- 2H-MoSe2 in P6_3/mmc, Ir-for-Mo substitution: HSE06 nearest-neighbor Ir-Se distance (charge state +1) 2.43 Å, distance of the Ir atom from the lattice site, charge +1 0.31 Å, nearest-neighbor Ir-Se distance (charge state 0) 2.44 Å, distance of the Ir atom from the lattice site, charge 0 0.31 Å, nearest-neighbor Ir-Se distance (charge state -1) 2.39 Å, distance of the Ir atom from the lattice site, charge -1 0.63 Å